[BEEF-vdW] monoclinic Zr₂CoRuSi₂ [C2/m] (remark: doubtful: it includes the strain energy of another functional's geometry): energy of mixing from ZrCoSi and ZrRuSi in the Cmcm structure = -8.995 meV/atom